Y₈GeAs₄S₃ (R3̄m), Sb replacing As (Sb_{As}) (site 2 of 2), on 1 of 8 sublattice sites by PET-OMat-S (machine-learned potential) -> substitutional energy 1.21 eV
CaLaSe₂ (I4₁/amd), P replacing Se (P_{Se}), on 1 of 16 sublattice sites by HSE06 hybrid DFT (remark: doubtful: it includes the strain energy of another functional's geometry) -> substitutional energy 0.63 eV